Calculated properties

1. Ho4H9 (I4/mmm): DFT (r2SCAN) plasma energy ħω_p (r2SCAN) 3.52 eV, r2SCAN resistivity of a square wire of width 8 nm at room temperature 51.5 μΩ-cm, electrical resistivity due to phonon scattering at 77 K, calculated with Ziman's formula and the r2SCAN functional 6.43 μΩ-cm, Drude relaxation time at room temperature (r2SCAN) 10.4 fs, temperature coefficient of the phonon-limited resistivity at room temperature 0.412 % per K, ρ_max/ρ_min over crystal directions in r2SCAN 1.73
2. LaCuSi (P63/mmc): DFT (r2SCAN) plasma energy ħω_p (r2SCAN) 2.37 eV, r2SCAN resistivity of a square wire of width 8 nm at room temperature 68.3 μΩ-cm, electrical resistivity due to phonon scattering at 77 K, calculated with Ziman's formula and the r2SCAN functional 7.76 μΩ-cm, Drude relaxation time at room temperature (r2SCAN) 17.7 fs, temperature coefficient of the phonon-limited resistivity at room temperature 0.364 % per K, ρ_max/ρ_min over crystal directions in r2SCAN 3.69
3. LiNi₆Si₄ (P6̄m2, No. 187): DFT (r2SCAN) plasma energy ħω_p (r2SCAN) 3.32 eV, r2SCAN resistivity of a square wire of width 8 nm at room temperature 32.0 μΩ-cm, electrical resistivity due to phonon scattering at 77 K, calculated with Ziman's formula and the r2SCAN functional 3.32 μΩ-cm, Drude relaxation time at room temperature (r2SCAN) 17.0 fs, temperature coefficient of resistivity (TCR) due to electron-phonon scattering at room temperature, calculated with r2SCAN 0.384 % per K, maximum-to-minimum directional resistivity ratio 1.55
4. Hf2AlC MAX phase (P63/mmc): DFT (r2SCAN) plasma energy ħω_p (r2SCAN) 4.30 eV, r2SCAN resistivity of a square wire of width 8 nm at room temperature 21.8 μΩ-cm, ρ_ph(77 K) from Ziman's resistivity formula 2.12 μΩ-cm, Drude relaxation time at room temperature (r2SCAN) 16.9 fs, temperature coefficient of resistivity (TCR) due to electron-phonon scattering at room temperature, calculated with r2SCAN 0.388 % per K, ρ_max/ρ_min over crystal directions in r2SCAN 3.73
5. Y5SnTe4 (I4/m): DFT (r2SCAN) plasma energy ħω_p (r2SCAN) 4.30 eV, r2SCAN resistivity of a square wire of width 8 nm at room temperature 43.1 μΩ-cm, electrical resistivity due to phonon scattering at 77 K, calculated with Ziman's formula and the r2SCAN functional 6.34 μΩ-cm, Drude relaxation time at room temperature (r2SCAN) 8.2 fs, temperature coefficient of resistivity (TCR) due to electron-phonon scattering at room temperature, calculated with r2SCAN 0.347 % per K, ρ_max/ρ_min over crystal directions in r2SCAN 1.13
6. Sc₃CO₂ (Immm, No. 71): DFT (r2SCAN) plasma energy ħω_p (r2SCAN) 4.85 eV, r2SCAN resistivity of a square wire of width 8 nm at room temperature 23.9 μΩ-cm, electrical resistivity due to phonon scattering at 77 K, calculated with Ziman's formula and the r2SCAN functional 0.40 μΩ-cm, Drude relaxation time at room temperature (r2SCAN) 16.4 fs, temperature coefficient of resistivity (TCR) due to electron-phonon scattering at room temperature, calculated with r2SCAN 0.501 % per K, ρ_max/ρ_min over crystal directions in r2SCAN 1.24
7. Zr₅Sb₃N (P6₃/mcm, No. 193): DFT (r2SCAN) plasma energy ħω_p (r2SCAN) 2.47 eV, r2SCAN resistivity of a square wire of width 8 nm at room temperature 88.1 μΩ-cm, ρ_ph(77 K) from Ziman's resistivity formula 21.95 μΩ-cm, Drude relaxation time at room temperature (r2SCAN) 5.9 fs, temperature coefficient of resistivity (TCR) due to electron-phonon scattering at room temperature, calculated with r2SCAN 0.367 % per K, ρ_max/ρ_min over crystal directions in r2SCAN 2.74
8. CaPdSn₂ (Cmcm, No. 63): the bands' velocities (r2SCAN, with PBEsol's spin-orbit correction) plasma energy ħω_p (r2SCAN) 4.65 eV
9. Th2C3 (I-43d): DFT (r2SCAN) plasma energy ħω_p (r2SCAN) 2.23 eV, r2SCAN resistivity of a square wire of width 8 nm at room temperature 160.1 μΩ-cm, electrical resistivity due to phonon scattering at 77 K, calculated with Ziman's formula and the r2SCAN functional 15.31 μΩ-cm, Drude relaxation time at room temperature (r2SCAN) 7.7 fs, temperature coefficient of the phonon-limited resistivity at room temperature 0.400 % per K, ρ_max/ρ_min over crystal directions in r2SCAN 1.00
10. Hf₂PdSb₃ (P4̄m2, No. 115): the bands' velocities (r2SCAN, with PBEsol's spin-orbit correction) plasma energy ħω_p (r2SCAN) 3.83 eV
11. HgSb2 (P-3m1): DFT (r2SCAN) plasma energy ħω_p (r2SCAN) 5.11 eV, r2SCAN resistivity of a square wire of width 8 nm at room temperature 48.8 μΩ-cm, electrical resistivity due to phonon scattering at 77 K, calculated with Ziman's formula and the r2SCAN functional 7.97 μΩ-cm, Drude relaxation time at room temperature (r2SCAN) 5.4 fs, temperature coefficient of resistivity (TCR) due to electron-phonon scattering at room temperature, calculated with r2SCAN 0.340 % per K, ρ_max/ρ_min over crystal directions in r2SCAN 1.37
12. BaCu3As2 (C2/m): DFT (r2SCAN) plasma energy ħω_p (r2SCAN) 3.02 eV, r2SCAN resistivity of a square wire of width 8 nm at room temperature 34.4 μΩ-cm, electrical resistivity due to phonon scattering at 77 K, calculated with Ziman's formula and the r2SCAN functional 9.64 μΩ-cm, Drude relaxation time at room temperature (r2SCAN) 11.2 fs, temperature coefficient of the phonon-limited resistivity at room temperature 0.348 % per K, ρ_max/ρ_min over crystal directions in r2SCAN 4.68
13. BaZn (Pm3̄m, No. 221): DFT (r2SCAN) plasma energy ħω_p (r2SCAN) 4.95 eV, r2SCAN resistivity of a square wire of width 8 nm at room temperature 37.8 μΩ-cm, electrical resistivity due to phonon scattering at 77 K, calculated with Ziman's formula and the r2SCAN functional 6.21 μΩ-cm, Drude relaxation time at room temperature (r2SCAN) 7.2 fs, temperature coefficient of resistivity (TCR) due to electron-phonon scattering at room temperature, calculated with r2SCAN 0.340 % per K, ρ_max/ρ_min over crystal directions in r2SCAN 1.00
14. Hf6IrSb2 (P-62m): the bands' velocities (r2SCAN, with PBEsol's spin-orbit correction) plasma energy ħω_p (r2SCAN) 3.47 eV
15. Zr4GaN2 (Cmcm): DFT (r2SCAN) plasma energy ħω_p (r2SCAN) 3.27 eV, r2SCAN resistivity of a square wire of width 8 nm at room temperature 27.9 μΩ-cm, electrical resistivity due to phonon scattering at 77 K, calculated with Ziman's formula and the r2SCAN functional 4.47 μΩ-cm, Drude relaxation time at room temperature (r2SCAN) 12.2 fs, temperature coefficient of resistivity (TCR) due to electron-phonon scattering at room temperature, calculated with r2SCAN 0.400 % per K, ρ_max/ρ_min over crystal directions in r2SCAN 3.40
16. Pd₃Bi₂S₂ (I2₁3, No. 199): the bands' velocities (r2SCAN, with PBEsol's spin-orbit correction) plasma energy ħω_p (r2SCAN) 2.73 eV
17. BiSc₃Te₂ (Immm, No. 71): the bands' velocities (r2SCAN, with PBEsol's spin-orbit correction) plasma energy ħω_p (r2SCAN) 4.08 eV
18. Re₂N (P6₃/mmc, No. 194): the bands' velocities (r2SCAN, with PBEsol's spin-orbit correction) plasma energy ħω_p (r2SCAN) 5.23 eV
19. NbWB₃ (Cmcm, No. 63): the bands' velocities (r2SCAN, with PBEsol's spin-orbit correction) plasma energy ħω_p (r2SCAN) 5.61 eV
20. CaZnSi (P6₃/mmc, No. 194): DFT (r2SCAN) plasma energy ħω_p (r2SCAN) 2.85 eV, r2SCAN resistivity of a square wire of width 8 nm at room temperature 73.4 μΩ-cm, electrical resistivity due to phonon scattering at 77 K, calculated with Ziman's formula and the r2SCAN functional 6.68 μΩ-cm, Drude relaxation time at room temperature (r2SCAN) 12.7 fs, temperature coefficient of the phonon-limited resistivity at room temperature 0.371 % per K, ρ_max/ρ_min over crystal directions in r2SCAN 1.67
21. Er₆BeS₅ (C2/m, No. 12): DFT (r2SCAN) plasma energy ħω_p (r2SCAN) 3.67 eV, r2SCAN resistivity of a square wire of width 8 nm at room temperature 53.1 μΩ-cm, ρ_ph(77 K) from Ziman's resistivity formula 4.22 μΩ-cm, Drude relaxation time at room temperature (r2SCAN) 13.4 fs, temperature coefficient of resistivity (TCR) due to electron-phonon scattering at room temperature, calculated with r2SCAN 0.380 % per K, ρ_max/ρ_min over crystal directions in r2SCAN 1.05
22. Er₄GaS₂ (Cmcm, No. 63): DFT (r2SCAN) plasma energy ħω_p (r2SCAN) 2.55 eV, r2SCAN resistivity of a square wire of width 8 nm at room temperature 78.5 μΩ-cm, ρ_ph(77 K) from Ziman's resistivity formula 18.91 μΩ-cm, Drude relaxation time at room temperature (r2SCAN) 8.0 fs, temperature coefficient of resistivity (TCR) due to electron-phonon scattering at room temperature, calculated with r2SCAN 0.350 % per K, ρ_max/ρ_min over crystal directions in r2SCAN 3.15
23. BaPd₂Sn (Pmmn, No. 59): the bands' velocities (r2SCAN, with PBEsol's spin-orbit correction) plasma energy ħω_p (r2SCAN) 3.95 eV
24. NaAuGe (Imm2, No. 44): DFT (r2SCAN) plasma energy ħω_p (r2SCAN) 4.69 eV, r2SCAN resistivity of a square wire of width 8 nm at room temperature 26.8 μΩ-cm, electrical resistivity due to phonon scattering at 77 K, calculated with Ziman's formula and the r2SCAN functional 3.73 μΩ-cm, Drude relaxation time at room temperature (r2SCAN) 11.8 fs, temperature coefficient of resistivity (TCR) due to electron-phonon scattering at room temperature, calculated with r2SCAN 0.349 % per K, ρ_max/ρ_min over crystal directions in r2SCAN 3.38